Ag2Sc2Te3Se [#7] / r²SCAN / formation energy -0.9 eV atom⁻¹
InBiSb2S3Te3 [Cm], Cm order with 100% unlike pairs / LDA (remark: doubtful: it includes the strain energy of another functional's geometry) / formation energy -0.3 eV atom⁻¹
Al3Ga4N4As3 [#44] / MACE-MPA-0 (machine-learned potential) (remark: doubtful: it relaxed to a cell whose proportions differ from the given one's by over 8%) / formation energy -0.4 eV atom⁻¹
C9H3F2NO2S [C2/c] / LDA (remark: doubtful: it includes the strain energy of another functional's geometry) / formation energy -0.3 eV atom⁻¹
ZnIn2SnAs4 [#121] / SG4 / formation energy -0.1 eV atom⁻¹
CrFe5Pt [#160] / SOGGA11 (remark: doubtful: it includes the strain energy of another functional's geometry) / formation energy 0.1 eV atom⁻¹
TaNTe [#129] / HSE06+D3(BJ) (remark: doubtful: it includes the strain energy of another functional's geometry) / formation energy -0.6 eV atom⁻¹
C18H4Br4N4S4 [#2] / r2SCAN+D4+SOC (remark: doubtful: it includes the strain energy of another functional's geometry) / formation energy 0.1 eV atom⁻¹